r²SCAN+D3(BJ)-ATM run on monoclinic ZnN₆ (space group #5), V_N[0] defect (site 6 of 8), Zn-rich case, periodic cell with 42 atoms (remark: doubtful: it includes the strain energy of another functional's geometry) finished: E_form = 0.48 eV
SevenNet-0 (machine-learned potential) run on trigonal Sr₃Cu₄As₄ (space group #164), V_Cu[0] defect (3-fold site), 33-atom supercell, referenced to the pure elements finished: E_form = 0.42 eV